[r2SCAN+rVV10] freestanding HfO2 membrane with (001) faces and 6 cation layers, derived from the monoclinic P21/c polymorph, Al,F co-doped 2×1 cell, 1 Al on Hf and 1 F on O per 53 Å² cell, bare, dopants in the second cation layer (remark: this method missed its lab check): segregation energy from the film's middle (negative if favorable) = -0.291 eV per Al
[PBEsol on r2SCAN+rVV10 geometries] a free-standing (-111) film of 6 cation layers cut from monoclinic (P21/c) ZrO2, bare, doped with 1 Al for Zr and 1 F for O per 44 Å² cell, dopants in the second cation layer (remark: the same calculation in r2SCAN+rVV10 missed its lab check): segregation energy from the film's middle (negative if favorable) = -0.226 eV per Al